Computed values

1. amorphous In-Ga-Zn-O (In:Ga:Zn = 1:4:1), O atom (bonded to 1 In and 2 Ga; 2.00 Å from the defect) at an O vacancy (charge +2; the missing O was bonded to 3 Ga; nearest metals Ga at 1.7 Å, Ga at 2.3 Å, Ga at 2.3 Å, Ga at 3.4 Å and Ga at 3.6 Å): r²SCAN (remark: such values missed their lab check; a learned potential made the glass) NQCC C_Q for ¹⁷O 6.44 MHz, quadrupole asymmetry parameter η 0.25